DFT results

YOI [P4/nmm]
functional: DFT-r2SCAN
atomic volume: 25 Å³ per atom

YbHgSn2P2 [P-3m1]
functional: r2SCAN+rVV10
net spin moment: 0.0 Bohr magnetons per atom

CoCuAl2 [Fm-3m]
functional: DFT-r2SCAN
rigidity modulus: 86 GPa
Young's modulus of elasticity: 216 GPa

Na2S2O7 [P-1], (10-2)-oriented surface
functional: DFT-r2SCAN
specific surface energy: 0.3 J/m²

Na8GaAl4HSi6BO26F [P1], (101)-oriented surface
functional: DFT-r2SCAN
remark: may be polar
specific surface energy: 1.2 J/m²

Cd2TeO5 [Cmcm]
functional: DFT-HSE06
net spin moment: 0.0 Bohr magnetons per atom

MoFeSi [F-43m], (110) surface, no spin
functional: DFT-r2SCAN
E_vac − EF: 4.5 eV

BaSc2Te4 [Cmcm]
functional: DFT-r2SCAN
net spin moment: 0.0 Bohr magnetons per atom